DFT results

Formula & Symmetry & Theory & Energy of formation [eV per atom] \\
\hline
triclinic BaGa2GeS6 & #1 & HSEsol & -1.08 \\
spinel CdMn2O4 & - & DFT-PBE & -1.50 \\